Computed values

YNiGa$_2$ intermetallic (Cmcm) by r2SCAN => formation energy from the elements -0.69 eV atom⁻¹
Zn2Ge3O8 (P-3) by r2SCAN => formation energy from the elements -1.74 eV atom⁻¹
Co$_3$Si (cobalt silicide) (Cmcm) by r2SCAN => formation energy from the elements -0.23 eV atom⁻¹
AgIn$_{26}$As$_{26}$I (R3m) by PBEsol => formation energy from the elements -0.18 eV atom⁻¹